Calculated properties

a 2-atom Au cluster on bare cubic TaN(100), distorted, unreacted with the surface by RPBE (remark: the same calculation in r2SCAN+rVV10 missed its lab check; the heaped form may be barely stable, or a saddle; a soft, vacancy-free slab, unlike the real crystal) -> energy of the heaped or upright form less the flat-lying form 0.86 eV
Y-doped wurtzite GaN with Y on 50% of cation sites, stress-free, one quasi-random Ga24Y24N48 cell, uniform polarization reversal through the layered hexagonal structure by r2SCAN meta-GGA (remark: the same calculation in r2SCAN+rVV10 missed its lab check; real films switch at far lower fields) -> intrinsic coercive field for forward switching, from the steepest slope of the energy path 14.8 MV/cm, intrinsic switching field from the maximum slope of the energy path, backward 14.7 MV/cm
the reactant complex of the gas-phase ligand exchange RhF6 + AlH(CH3)2 → RhHF5 + Al(CH3)2F, quartet by PBE0-D3(BJ)//ωB97X-D3(BJ) (remark: not checked against measurements) -> ΔH(298 K) relative to separated reactants -343.8 kJ mol⁻¹
OSG (SiCOH) with one methyl group per three Si atoms (modeled as Si30C10O55H30), one NH3 molecule, at one cell's bottleneck, centred 1.92 Å from the nearest atom of the undisturbed glass, closest contact N to H 2.20 Å, at the transition state by r2SCAN+rVV10 (remark: the glass is a bond-switching model) -> highest harmonic frequency from the guest-only partial Hessian 3580 cm⁻¹, rigid-host harmonic frequency ω of guest mode 2 (in descending order of frequency) 3570 cm⁻¹, guest harm. vib. freq. (3rd highest, glass fixed) 3450 cm⁻¹, 4th highest guest harmonic frequency in the frozen-host approximation 1640 cm⁻¹, 5th highest guest harmonic frequency in the frozen-host approximation 1640 cm⁻¹, 6th highest guest harmonic frequency in the frozen-host approximation 1060 cm⁻¹
gas-phase reaction Si(CH3)3(OCH3) + cyclo[OSiH2OSiH2] → Si(CH3)3(OSiH2OSiH2OCH3), second reactant: a molecular model of a siloxane ring of two Si; surface modeled: silica by ωB97X-D3(BJ) -> Hirshfeld charge on the less positive Si at the reaction site in the product 0.45 e, Hirshfeld charge on the more positive Si at the reaction site in the product 0.47 e
monoclinic hafnium oxide, fluorine substituting for oxygen, on the O site with 3 Hf neighbours at a mean 2.08 Å, net spin 0 μB at charge +1 and 1 μB at charge 0 by HSE06 hybrid DFT (remark: such values missed their lab check) -> lattice relaxation energy in charge state +1, starting from the relaxed structure of charge state 0 1.02 eV, Huang–Rhys factor in charge state +1, starting from the geometry of charge state 0 25, effective mode energy in charge state +1, one-dimensional +1/0 configuration coordinate 34 meV, effective mode energy in charge state 0, one-dimensional +1/0 configuration coordinate 29 meV
silicon carbide (SiC) (P6_3mc, #186), N_C at a 30° C-core Shockley partial on the (0001) basal plane, 4H polytype, Burgers vector 1/3⟨1-100⟩, line along ⟨11-20⟩, glide plane (0001), core structure: glide set, with its core atoms paired along the line, one defect per 12.3 Å of line by dielectric-dependent r2SCAN hybrid on r2SCAN geometries (remark: the same calculation in r2SCAN missed its lab check in Si) -> binding energy to the dislocation (positive = attractive) for a mid-gap Fermi level, charge state 0 at the core and +1 in the bulk 1.72 eV
CaAg2 (Imma, #74), r2SCAN structure, axes a < b < c by LAK + Boltzmann transport with a constant relaxation time (remark: the same calculation in r2SCAN missed its lab check on Hall coefficients for a constant mean free path) -> 295 K ordinary Hall coeff. (low field, B along a, − for electrons, + for holes) -4.71 ×10⁻¹⁰ m³/C, ordinary Hall effect (OHE) coefficient in a weak b-axis magnetic field at 295 K (negative for electrons) -2.12 ×10⁻¹⁰ m³/C, ordinary Hall coefficient R0 in the low-field limit (T = 295 K, H ∥ c, negative for electrons) -1.90 ×10⁻¹⁰ m³/C, ordinary RH at 295 K (low-field limit, directional average, negative if electron-like) -2.91 ×10⁻¹⁰ m³/C
Gd-doped wurtzite Al0.83Sc0.17N with Gd on 2.08% of cation sites, stress-free, one quasi-random Al39Sc8GdN48 cell, lowest unconstrained path found for polarization reversal in 48 formula units by HSE06 on r2SCAN+rVV10 geometries (remark: not checked against measurements) -> polarization switching barrier 73.1 meV per formula unit
wurtzite GaN (P63mc), interstitial Ti, charge +1, spin 3/2, about C3v symmetry, nucleus: N with 4 Ga at 1.96 to 2.03 Å and 1 Ti at 2.38 Å, 2.38 Å from the atom with the most spin, mean of 3 alike by HSE06 hybrid DFT (remark: the ground state is unsure) -> atomic p spin population ρp (PAW sphere) 0.012 electrons
gaseous POBr, name: bromooxophosphorus by ωB97M-V//ωB97X-D3(BJ) -> Br 4p contribution to the orbital from which the electron is removed in vertical ionisation 36 %, O 2p contribution to the orbital from which the electron is removed in vertical ionisation 33 %, P 3s contribution to the orbital from which the electron is removed in vertical ionisation 14 %, P 3p contribution to the orbital from which the electron is removed in vertical ionisation 13 %, r.m.s. radius of the orbital that loses an electron on vertical ionisation 1.8 angstrom
TiCl4 adsorption on isolated single-layer h-BN without a substrate, coverage 0.74 per nm², intact by r2SCAN+rVV10 (remark: not checked against measurements) -> adsorption energy (negative if bound) -0.39 eV
germanium (Ge), substitutional silver atom, net spin 2 μB at charge -1 and 1 μB at charge -2 by HSE06 hybrid DFT (remark: the spin is unsure; other motions may carry the capture; such barriers missed their lab check, and real ones can be far lower) -> Marcus barrier height for hole trapping at the defect with charge -2 0.70 eV
Ge_2O≡Ge dangling bond near the Ge(001)/GeO2 interface, 0.9 Å into the Ge from interface 1, total charge 0, reaction: Ge-H + H2O → Ge-OH + H2 by r2SCAN meta-GGA (remark: one path at one site in one model; an end point may not be fully relaxed; the path dips below its start; the products have a lower arrangement; not checked against measurements) -> reaction energy, ΔE 0.36 eV
cleavage of the Ge–Ge bond in the Ge cluster model Ge(GeH3)2(OH)-GeH3 by aqueous OH⁻, 3 further explicit waters, etchant at 1 mol/L, associative path by ωB97M-V/C-PCM//B3LYP-D4 (remark: this method missed its lab check; the change with temperature is unreliable; ωB97M-V's barriers for Ge and SiGe are far above those from measured etch rates) -> log₁₀(k_TST/s⁻¹) per bond (80 °C, [etchant] = 1 M) 0.1
InCl2(OCH2CF3)(g) dissociating to InCl2(g) and OCH2CF3(g) by B2GP-PLYP-D3(BJ)//ωB97X-D3(BJ) (remark: not checked against measurements) -> bond dissociation energy at 0 K 3.15 eV
B2 nickel monoaluminide, zinc substituting for nickel by RPBE (remark: not checked against measurements) -> one third of the trace of the isotropic elastic dipole tensor, Tr(P)/3 (positive if the defect expands the lattice) 4.9 eV
amorphous InGaZnO4 (cooled at 270 K/ps), In atom (bonded to 6 O; 2.21 Å from the defect) at an O vacancy holding one H (charge +1; as H on metal; the missing O was bonded to 1 In and 2 Zn; nearest metals Zn at 1.8 Å, In at 2.2 Å, Zn at 2.3 Å, In at 2.8 Å and Ga at 3.1 Å) by HSE06 on r2SCAN geometries (remark: such values missed their lab check, which had only other elements; a learned potential made the glass; includes a lasting rearrangement of the glass; the sign means little, as η is near 1) -> ¹¹⁵In nuclear quadrupole coupling constant (C_Q) -222 MHz
HF + SiH3(OSiH3) → SiH3F + SiH3(OH) (in water), undissociated molecules at 1 mol/L in pure water, no explicit solvent by ωB97M-V/SMD//B3LYP-D4 (remark: checked against only a few measurements; the continuum hydrates HF too weakly) -> G(products) − G(reactants) at 25 °C -26.1 kJ mol⁻¹, reaction electronic energy -24.4 kJ mol⁻¹
reaction Mo(CH2CHCH2)Cp(CO)2* → Mo(cyclo[CCHCHCHCH])(CH2CHCH2)(CO)2* + H* on Mo(110) precovered with 4.6 H per nm², 1.75 nm² cell by optB88-vdW//rev-vdW-DF2 (remark: the same calculation in rev-vdW-DF2 missed its lab check on clean surfaces' barriers; the barrier may be far too high, as the path may not begin at the reactant's lowest pose) -> saddle-point energy with respect to the gaseous reactant -3.61 eV, transition-state energy relative to that on the clean surface, both referenced to the gas phase 0.20 eV
gas-phase dissociative electron attachment e⁻ + Te(OH)(OMe) → Te(OMe) + OH⁻ by r2SCAN-D4//ωB97X-D3(BJ) (remark: not checked against measurements) -> thermochemical threshold at 0 K 1.15 eV
gas-phase NbI5 + Si2H6 silylation product complex before separation into Nb(SiH3)I4 and SiH3I, singlet by PBE0-D3(BJ)//ωB97X-D3(BJ) (remark: not checked against measurements) -> ΔH(298 K) relative to separated reactants -15.5 kJ mol⁻¹
P21/c ZrO2 with 3.12% of the cations replaced by Ba, charge-balanced by O vacancies at 1.56% site concentration, clamped to the polar phase's (001) plane at 0% biaxial strain, in its own lowest orientation, one quasi-random Zr31BaO63 cell by DFT (PBEsol) (remark: not checked against measurements) -> shortest pseudocubic lattice parameter 5.052 angstrom, intermediate pseudocubic lattice parameter 5.276 angstrom, largest of the three pseudocubic cell lengths 5.293 angstrom
ZrNbP (Pnma, #62), r2SCAN structure, axes b < a < c by r2SCAN meta-GGA -> average Fermi velocity 4.25 ×10⁵ m/s
gaseous SiCl(SH), name: chloro(sulfanyl)silicon by ωB97M-V without VV10//ωB97X-D3(BJ) (remark: not checked against measurements) -> orientationally averaged static electronic polarizability 9.97 Å³
a 6-atom Cu cluster on monolayer WSe2, unreacted with the surface by rev-vdW-DF2 (remark: the same calculation in r2SCAN+rVV10 missed its lab check) -> energy of the heaped or upright form less the flat-lying form -0.13 eV
single Ni atom on suspended h-BN monolayer with a tetravacancy centred on one N whose 6 edge atoms are substituted by O by RPBE on r2SCAN+rVV10 geometries (remark: not checked against measurements) -> penetration barrier through the sheet from the landing site 0.62 eV
Ga2O3 with an amorphous structure, O atom (bonded to 4 Ga; to 3 Ga without the defect; 2.31 Å from the defect) at an O vacancy holding one H (charge +1; as H on metal; the missing O was bonded to 3 Ga; nearest metals Ga at 1.8 Å, Ga at 2.0 Å, Ga at 2.3 Å, Ga at 3.1 Å and Ga at 3.2 Å) by HSE06 on r2SCAN geometries (remark: such values missed their lab check; a learned potential made the glass) -> ¹⁷O NMR quadrupolar coupling parameter C_Q 3.44 MHz
gaseous ScCl2(OMe2), name: dichloro(dimethyl ether)scandium by ωB97M-V//ωB97X-D3(BJ) (remark: not checked against measurements) -> AIE 6.07 eV
BaRh2Si2 (P2_1/c, #14), r2SCAN structure, axes b < c < a by r2SCAN with spin–orbit coupling + Boltzmann transport with a constant relaxation time (remark: the same calculation in r2SCAN missed its lab check on Hall coefficients for a constant mean free path; the mean Hall coefficient's sign depends on the scattering that is assumed; so anisotropic that a polycrystal's value can lie far from the mean) -> ordinary RH at 295 K (low-field limit, directional average, negative if electron-like) -1.36 ×10⁻¹⁰ m³/C
polar orthorhombic (Pca21) HfO2 with Ce on 6.25% of the cation sites, with the dopants filling adjacent cation planes in turn, normal to the polar phase's b axis, stress-free, Hf30Ce2O64 cell by DFT (PBEsol) -> mean strain-clamped static permittivity, electronic plus ionic 23.6, εaa(0) at fixed strain, a being the long axis 21.0, clamped static relative permittivity along b 25.8, clamped static relative permittivity along the polar axis c 24.1
HCl + GeH2(SiH3)2 → GeH2Cl(SiH3) + SiH4 (in water), undissociated molecules at 1 mol/L in pure water, no explicit solvent by ωB97M-V/C-PCM//B3LYP-D4 (remark: checked against only a few measurements) -> G(products) − G(reactants) at 25 °C -52.3 kJ mol⁻¹